Computed values

When Mn2FeAl3 [No. 123] is calculated with r2SCAN + spin-orbit coupling, the orbital moments (spins along c, Mn) is 0.018 μB, the orbital moments (spins along c, Fe) is 0.056 μB, the orbital moments (spins along a, Mn) is 0.016 μB and the orbital moments (spins along a, Fe) is 0.061 μB.

When Hf2CrSi2 [No. 12] is calculated with r2SCAN + spin-orbit coupling, the orbital moments (spins along [0.87 0 1], Cr) is -0.036 μB.

We ran r2SCAN + spin-orbit coupling on WCo2Rh [No. 38] and found that its orbital moments (spins along c, Rh) is 0.007 μB and its orbital moments (spins along b, Rh) is 0.006 μB.

We ran r2SCAN + spin-orbit coupling on La2Ni3IrGe4 [No. 115] and found that its orbital moments (spins along c, Ir) is 0.027 μB and its orbital moments (spins along a, Ir) is 0.010 μB.

When VFe2AlB4 [Pmmm] is calculated with r2SCAN + spin-orbit coupling, the orbital moments (spins along c, Fe) is 0.011 μB and the orbital moments (spins along b, Fe) is 0.015 μB.

When FeVO4 [No. 30] is calculated with r2SCAN + spin-orbit coupling, the orbital moments (spins along a, Fe) is 0.016 μB and the orbital moments (spins along b, Fe) is 0.015 μB.

We ran r2SCAN + spin-orbit coupling on RaFeN3 [No. 63] and found that its orbital moments (spins along b, Fe) is 0.027 μB and its orbital moments (spins along c, Fe) is 0.023 μB.

When ScFeGa2 [No. 63] is calculated with r2SCAN + spin-orbit coupling, the orbital moments (spins along c, Sc) is -0.006 μB, the orbital moments (spins along b, Sc) is -0.007 μB and the orbital moments (spins along b, Fe) is 0.064 μB.

When MnCoSb [P4/nmm] is calculated with r2SCAN + spin-orbit coupling, the orbital moments (spins along c, Mn) is 0.024 μB, the orbital moments (spins along a, Mn) is 0.021 μB and the orbital moments (spins along a, Sb) is 0.007 μB.

When Co2AlB2 [No. 127] is calculated with r2SCAN + spin-orbit coupling, the orbital moments (spins along c, B) is 0.002 μB, the orbital moments (spins along [110], Co) is 0.012 μB and the orbital moments (spins along [110], B) is 0.003 μB.

When Pd2VSe6 [No. 12] is calculated with r2SCAN + spin-orbit coupling, the orbital moments (spins along [1 0 −0.41], Pd) is 0.004 μB, the orbital moments (spins along [1 0 −0.41], V) is -0.042 μB, the orbital moments (spins along [0.27 0 1], Pd) is 0.000 μB and the orbital moments (spins along [0.27 0 1], V) is -0.035 μB.

When CrNi2Cu [No. 123] is calculated with r2SCAN + spin-orbit coupling, the orbital moments (spins along c, Cr) is -0.007 μB and the orbital moments (spins along a, Cr) is 0.005 μB.

We ran r2SCAN + spin-orbit coupling on BaCaLa2Co [P4/mmm] and found that its orbital moments (spins along c, Ca) is 0.003 μB, its orbital moments (spins along c, Co) is 0.039 μB, its orbital moments (spins along a, Ca) is 0.000 μB and its orbital moments (spins along a, Co) is 0.045 μB.

We ran r2SCAN + spin-orbit coupling on Zr2Fe3Ge [No. 194] and found that its orbital moments (spins along c, Zr) is -0.020 μB, its orbital moments (spins along c, Fe) is 0.051 μB, its orbital moments (spins along a, Zr) is -0.026 μB and its orbital moments (spins along a, Fe) is 0.059 μB.

When MgTi2CoIr2Al2 [No. 115] is calculated with r2SCAN + spin-orbit coupling, the orbital moments (spins along c, Co) is 0.035 μB and the orbital moments (spins along a, Co) is 0.035 μB.

When Ca2FeNi3As4 [No. 115] is calculated with r2SCAN + spin-orbit coupling, the orbital moments (spins along c, Fe) is 0.053 μB and the orbital moments (spins along a, Fe) is 0.076 μB.

We ran r2SCAN + spin-orbit coupling on MnPt6In [No. 123] and found that its orbital moments (spins along c, Mn) is 0.029 μB, its orbital moments (spins along c, In) is 0.001 μB, its orbital moments (spins along a, Mn) is 0.030 μB and its orbital moments (spins along a, In) is 0.002 μB.

When Ti4CrIr3 [No. 123] is calculated with r2SCAN + spin-orbit coupling, the orbital moments (spins along c, Cr) is 0.003 μB and the orbital moments (spins along a, Cr) is 0.006 μB.

When VAgAu2 [P4/mmm] is calculated with r2SCAN + spin-orbit coupling, the orbital moments (spins along c, V) is 0.019 μB and the orbital moments (spins along a, V) is 0.021 μB.

We ran r2SCAN + spin-orbit coupling on ScFeZn4 [No. 216] and found that its orbital moments (spins along [1 −1 1], Sc) is -0.008 μB, its orbital moments (spins along [1 −1 1], Fe) is 0.070 μB and its orbital moments (spins along [110], Fe) is 0.064 μB.

When Cs3PbMn2Br9 [No. 164] is calculated with r2SCAN + spin-orbit coupling, the orbital moments (spins along c, Mn) is 0.014 μB and the orbital moments (spins along a, Mn) is 0.014 μB.

When K2MnCl5 [No. 107] is calculated with r2SCAN + spin-orbit coupling, the orbital moments (spins along c, Mn) is -0.007 μB and the orbital moments (spins along a, Mn) is 0.006 μB.

When AgFe(SeO3)2 [No. 33] is calculated with r2SCAN + spin-orbit coupling, the orbital moments (spins along b, Fe) is 0.017 μB and the orbital moments (spins along a, Fe) is 0.017 μB.

We ran r2SCAN + spin-orbit coupling on Cu2NiSe2 [No. 72] and found that its orbital moments (spins along b, Se) is -0.002 μB, its orbital moments (spins along a, Cu) is 0.001 μB, its orbital moments (spins along a, Ni) is 0.047 μB and its orbital moments (spins along a, Se) is 0.001 μB.

We ran r2SCAN + spin-orbit coupling on TiFeP [P-62m] and found that its orbital moments (spins along c, Fe) is 0.035 μB, its orbital moments (spins along [120], Ti) is -0.002 μB and its orbital moments (spins along [120], Fe) is 0.038 μB.

We ran r2SCAN + spin-orbit coupling on CrNiIr6 [No. 123] and found that its orbital moments (spins along c, Ni) is 0.016 μB and its orbital moments (spins along a, Ni) is 0.018 μB.

We ran r2SCAN + spin-orbit coupling on Ti3MnRu2 [No. 123] and found that its orbital moments (spins along c, Mn) is 0.011 μB and its orbital moments (spins along a, Mn) is 0.013 μB.

When Fe2Pt [C2/m] is calculated with r2SCAN + spin-orbit coupling, the orbital moments (spins along [2 0 −3], Pt) is 0.091 μB and the orbital moments (spins along [0.62 0 1], Pt) is 0.095 μB.

We ran r2SCAN + spin-orbit coupling on MnIr3Al2 [No. 123] and found that its orbital moments (spins along c, Mn) is 0.048 μB and its orbital moments (spins along a, Mn) is 0.050 μB.

We ran r2SCAN + spin-orbit coupling on CrMnAs2 [No. 51] and found that its orbital moments (spins along a, Cr) is -0.013 μB, its orbital moments (spins along a, Mn) is 0.014 μB, its orbital moments (spins along b, Cr) is -0.009 μB and its orbital moments (spins along b, Mn) is 0.020 μB.

When TiMnCu4In2 [P4/mmm] is calculated with r2SCAN + spin-orbit coupling, the orbital moments (spins along c, Mn) is 0.010 μB and the orbital moments (spins along a, Mn) is 0.010 μB.

We ran r2SCAN + spin-orbit coupling on LaFe2GeP [No. 107] and found that its orbital moments (spins along [1 −1 0], Fe) is 0.071 μB and its orbital moments (spins along [110], Fe) is 0.064 μB.